* AgNCO (Pm, no. 6): r²SCAN+D3(BJ) total energy with respect to the Cmcm-ordered phase 50.58 meV atom⁻¹
* Zr3GeP (P-1, no. 2): HSE06 (remark: doubtful: it includes the strain energy of another functional's geometry) total energy with respect to the Cmcm-ordered phase 116.7 meV atom⁻¹
* Hf2V2SiGe (Fmm2, no. 42): MACE-MPA-0 (machine-learned potential) total energy with respect to the Cmcm-ordered phase -8.823 meV atom⁻¹
* ordered Ba0.5Sr0.5Ga (P2/m, no. 10), P-1 configuration, 56% heteroatomic pairs: PET-MAD-S 1.6 (machine-learned potential) (remark: doubtful: the cells may differ in a second way, such as a distortion that only some of them made, so their differences needn't come from the stated change) total energy with respect to the Cmcm-ordered phase -6.312 meV atom⁻¹